DFT results

With LAK on r2SCAN geometries, we obtain for an O atom (bonded to 1 In, 1 Ga and 1 Zn; 3.79 Å from the defect) at an O vacancy (charge 0; the missing O was bonded to 2 In, 1 Ga and 1 Zn; nearest metals Ga at 1.4 Å, Zn at 1.6 Å, In at 2.5 Å, In at 2.9 Å and Ga at 3.1 Å) in amorphous InGaZnO4 with a low mass density of 5.53 g cm⁻³ (remark: such values missed their lab check; a learned potential made the glass) a quadrupole coupling C_Q of ¹⁷O of 5.55 MHz.